First-principles data

| compound | space group | case | method | calculated bandgap [eV] |
|---|---|---|---|---|
| NbMo2Si6 | #21 | (001) in-plane biaxial strain of +2% | r2SCAN+rVV10 | 0.0 |
| LiTiIrSi | F-43m | - | DSH | 1.8 |